AlAsO$_{4}$ (I$\bar{4}$, no. 82) by GGA-PBEsol (remark: without LO-TO splitting) => ω$_{max}$(Γ) 937 cm-1
BaBiO$_{2}$I (Cmcm, no. 63) by r²SCAN => ω$_{max}$(Γ) of the simulation cell 528.3 cm-1
LaTiP2 (R-3m, #166), on the lattice of LaScP2 by PBEsol+DMFT => theoretical energy band gap 0.00 eV
AgMgBi (F$\bar{4}$3m, no. 216), P = 3 GPa by GGA-PBEsol => density of states within about 0.2 eV of the Fermi energy 0.196 states/eV per atom, mean carrier speed at the Fermi energy 8.662 10⁵ m/s
Sc$_{2}$Se$_{3}$ (Pnma, no. 62), +4.5% biaxial strain parallel to (001) by SevenNet-0 (machine-learned potential) => atomic volume 22.1 Å³ per atom
MgHgS$_{2}$ (P3m1, no. 156) by TASK => effective mass of electrons 0.22 m_0
V$_{2}$NiSi$_{2}$ (Immm, no. 71), constrained to the Nb$_{2}$NiSi$_{2}$ lattice by optPBE-vdW => theoretical energy band gap 0.00 eV
V$_{2}$MoFe (Fm$\bar{3}$m, no. 225) by MACE-MPA-0 (machine-learned potential) => atomic volume 13.2 Å³ per atom
SrAg$_{3}$Al$_{2}$ (P6/mmm, no. 191) by r2SCAN+SOC => atomic volume 20.6 Å³ per atom
Ba$_{2}$H$_{3}$Br (P$\bar{3}$m1, no. 164), [11$\bar{2}$0], [1$\bar{1}$00] shear strain component = +3% by r²SCAN => mean nearest-neighbor separation 2.757 Å, minimum distance from Ba to its nearest neighbors 2.583 Å, maximum distance from Ba to its first-shell neighbors 3.027 Å
Y$_{6}$Si$_{3}$TeS$_{2}$ (C2/m, no. 12) by GGA-PBEsol => bulk modulus B 79 GPa
Zn$_{4}$SiGeO$_{8}$ (F$\bar{4}$3m, no. 216) by PET-MAD-S 1.6 (machine-learned potential) => v$_{L}$ (polycrystal) 7.107 km s⁻¹, transverse elastic wave velocity in the polycrystal 3.609 km s⁻¹, Θ$_{D}$ (elastic) 559.9 K